Computed values

DD-r2SCAN predicts that a defect pair of a B-on-Ga substitution and a Li interstitial in GaN (in its lowest form at each charge) (remark: not checked against measurements) has an Ω_rel for q = +1 with E_F at the valence-band maximum of -7.9 Å³, a ΔV_rel (q = +1, E_F = E_C) of -1.9 Å³, a dE_f/dε_∥ ((001) biaxial strain, tension positive, charge state +1, E_F = E_VBM) of 138 meV/%, a dE_f/dε for uniaxial stress ∥ [100] (ε > 0 in tension, q = +1, E_F = E_VBM, min. over orientations) of 37 meV/% and a max ∂E_form/∂ε for [100] uniaxial stress, tension positive, maximum taken over orientations, charge state q = +1, ε_F = VBM of 51 meV/%.
DD-PBE0 on HSE06 geometries predicts that a Ti-on-Si substitution in 4H-SiC (4H polytype, charge -1, spin 1/2, on the quasi-cubic site of Si, about C1 symmetry, nucleus: Si with 4 C at 1.84 to 1.90 Å, 3.18 Å from the atom with the most spin, the higher in isotropic coupling's size of 2 such) (remark: not fully relaxed; sensitive to the k-mesh) has a site spin magnetisation (Voronoi-cell integration) of 0.017 electrons.
HSE06 on r2SCAN geometries gives an O atom (bonded to 4 In; 2.95 Å from the defect) at interstitial H (charge -1; as a hydroxyl; nearest metals In at 2.6 Å, In at 2.7 Å, In at 3.0 Å, In at 3.1 Å and In at 3.2 Å) in In2O3 (amorphous) (remark: such values missed their lab check; a learned potential made the glass; it may ionize in a larger cell; metals trap two of the electrons, and in HSE06 such forms are almost never as stable as charge +1; includes a lasting rearrangement of the glass) an oxygen-17 quadrupolar coupling C_Q of -1.05 MHz.
PBEsol ΔSCF on r2SCAN+rVV10 geometries gives a Hf atom (in C9H16HfN2; bonded to 2 N and 5 C, and to O of the surface) of the adsorbed product of the step O-Hf(C5H5)(NMe2)2* + H → O-Hf(C5H5)(NMe2)(NMeCH2)* + H2 (earlier: HfCp(NMe2)3 binds at O-H and loses NMe2 as HNMe2) on α-cristobalite SiO2(101) with 4.9 single silanols per nm² (coverage 0.61 per nm²) (remark: not checked against measurements; the product may have lower forms; less sure for a transition metal in a compound) a Hf 4f7/2 core-level shift relative to Hf bonded to 3 N and 5 C in gas-phase HfCp(NMe2)3 of 0.73 eV.
r2SCAN+rVV10 gives one Ru atom on free-standing pristine monolayer h-BN, at 2% biaxial tension (at the transition state for passing through) a ΔE_def(sheet) of 10.94 eV.
HSE06 on r2SCAN geometries gives an O atom (bonded to 4 In; 3.94 Å from the defect) at interstitial H (charge +1; as a hydroxyl; nearest metals Zn at 2.2 Å, Zn at 2.3 Å, Zn at 2.4 Å, In at 2.8 Å and In at 2.9 Å) in amorphous mixed oxide of indium, gallium and zinc in the atomic proportions 5:1:6 (remark: such values missed their lab check; a learned potential made the glass) an oxygen-17 quadrupolar coupling C_Q of 3.97 MHz.
DFT-r2SCAN gives an O atom (bonded to 2 In and 1 Ga; 3.53 Å from the defect) at interstitial H (charge -1; as a hydroxyl; nearest metals Ga at 2.6 Å, Zn at 2.6 Å, Zn at 2.8 Å, In at 2.9 Å and In at 3.1 Å) in InGaZnO4 (amorphous) (remark: such values missed their lab check; a learned potential made the glass; metals trap two of the electrons, and in HSE06 such forms are almost never as stable as charge +1) an oxygen-17 quadrupolar coupling C_Q of 5.52 MHz and an asymmetry parameter of the nuclear quadrupole interaction of 0.26.
HSE06 ΔSCF on r2SCAN geometries predicts that an O atom (of a hydroxyl; neighbours Ga at 1.91 Å (which has 4 O), Zn at 2.06 Å (3 O), Zn at 2.46 Å (5 O); H at 0.983 Å; 0.98 Å from the defect) at interstitial H (charge -1; as a hydroxyl; nearest metals Ga at 2.4 Å, Zn at 2.5 Å, Zn at 2.6 Å, Ga at 2.8 Å and Ga at 3.0 Å) in amorphous mixed oxide of indium, gallium and zinc in the atomic proportions 1:1:4 (remark: a learned potential made the glass; it may ionize in a larger cell; metals trap two of the electrons, and in HSE06 such forms are almost never as stable as charge +1; without the cell's charged background, about 0.2 eV higher per unit of positive charge) has a ΔE_B(O 1s) with respect to the pristine-film O average of 1.13 eV.
r2SCAN+rVV10 gives initially bare Cu(110), after adsorbing 2.8 N per nm² (0.72 nm² cell) (remark: this method missed its lab check on level shifts) a WF of 4.63 eV and a work function shift with respect to the unmodified surface of 0.08 eV.
LC-ωPBE-D3(BJ)/SMD//B3LYP-D4 predicts that the aqueous cleavage of the Si-O bond of Si(OSiH3)2F-OSiH3 (a cluster model of SiO2) by NH2O⁻ (3 further explicit waters, etchant at 1 mol/L, associative path) (remark: this method missed its lab check) has a ΔG_PC relative to isolated reactants (T = 25 °C) of -25.3 kJ mol⁻¹.
DLPNO-CCSD(T)/CBS//B3LYP-D4 plus ωB97M-V/SMD solvation predicts that the breaking of the Ge-Si bond in a cluster model of SiGe, GeH(OH)2-SiH3, on reaction with HF in the aqueous phase (3 further explicit waters, etchant at 1 mol/L, associative path) (remark: this method missed its lab check; the change with temperature is unreliable; ωB97M-V's barriers for Ge and SiGe are far above those from measured etch rates) has a log10 of the reaction rate per bond in 1/s from the Eyring equation at 80 °C with 1 M etchant of -14.2.
RPBE gives a (32-51) twin boundary in MoP with the WC structure (remark: not checked against measurements) a grain boundary energy of 1.692 J/m^2.
ωB97M-V//ωB97X-D3(BJ) gives the gas-phase ion-pair formation e⁻ + Ru(allyl) → Ru⁺ + allyl⁻ + e⁻ (remark: not checked against measurements; unsure, as CCSD(T) disagrees; an atom's spin-orbit lowering may be too small) a thermochemical threshold at 0 K of 9.17 eV.
LAK + Boltzmann transport with a constant mean free path predicts that B2 TiRh in Pm-3m (r2SCAN structure) (remark: the same calculation in r2SCAN missed its lab check; the lattice has imaginary phonons at 295 K in one or more functionals) has a 1/(e·abs(mean R_H)) at 295 K of 6.81 ×10²² cm⁻³ and a Hall mobility per nm of mean free path at 295 K of 1.69 cm²/(V s).
DFT-r2SCAN predicts that Y/Ta-codoped ZrO2 in the antipolar Pbca phase, 6.25 cation% Y and 6.25 cation% Ta (clamped to the polar phase's (001) plane at 0% biaxial strain, in its own lowest orientation, one quasi-random Zr28Y2Ta2O64 cell) (remark: not checked against measurements) has a smallest of the three pseudocubic lattice parameters of 5.054 Å, a middle pseudocubic lattice parameter of 5.080 Å and a long-axis lattice parameter of the pseudocubic cell of 5.290 Å.
ωB97X-D3(BJ) gives gaseous B(NH3)⁺ (singlet, cation of: ammineboron) a zero-point energy of 1.052 eV, a minimum harmonic frequency ω_min of 692 cm^-1 and a max. harmonic vib. freq. of 3426 cm^-1.